formula	space group	system	theory	result
Cd₆S₂Se₃Te	Cm	under biaxial strain of -0.8% in the (001) plane	DFT-LDA	energy relative to the unstrained cell 0.713 meV/atom; mean in-plane stress, positive in tension -0.519 GPa
CaSnTeO6	P312	-	GGA-PBEsol	volume 13 Å³/atom
TaPd3Si5	Imm2	-	LAK	computed band gap 0.0 eV
S₄Se₂Sn₃	-	two-dimensional (2D) nanosheet	GGA-PBEsol	computed smallest direct gap 0.933 eV
Ca₂Rh	Pnma	-	r2SCAN meta-GGA	density of states within about 0.4 eV of the Fermi level 0.479 states/eV per atom; energy relative to the Fm-3m structure -71.63 meV/atom
Ag₁₀AlCd	C2/m	-	PET-OMAD-S (machine-learned potential)	volume 17 Å³/atom
HgPb₅S₄Se₂	P-6m2	-	M06-SX	computed band gap 0.8 eV
CaLaNi2Si4	Amm2	-	r2SCAN meta-GGA	density of states within about 0.2 eV of the Fermi level 0.390 states/eV per atom; shear modulus (Hill average) 64.34 GPa; Young's modulus (Hill average) 160.7 GPa; Poisson's ratio (Hill average) 0.249; longitudinal speed of sound in a polycrystal 6.282 km/s; transverse speed of sound in a polycrystal 3.631 km/s
Pu2C3-type diyttrium tricarbide	-	under an applied pressure of 4 GPa	GGA-PBEsol	volume 13 Å³/atom
Au8Zn2Al	C2/m	-	GGA-PBEsol	density 16.12 g/cm³; mean distance to the nearest neighbour 2.701 Å; lattice constant a 14.28 Å; lattice constant b 4.080 Å; lattice constant c 6.457 Å; β of the conventional cell 108.3 °
AgNi₃	Pmm2	-	HSE06 hybrid DFT	density of states within about 0.2 eV of the Fermi level 0.298 states/eV per atom; spin polarisation near the Fermi level -27.94 %; largest spin moment on one atom 0.906 μB
Cr₂Pt₂Ta₃Ti	I4mm	lattice fixed to that of Ta₃TiMo₂Pt₂	HSE06 hybrid DFT	density of states within about 0.2 eV of the Fermi level 0.573 states/eV per atom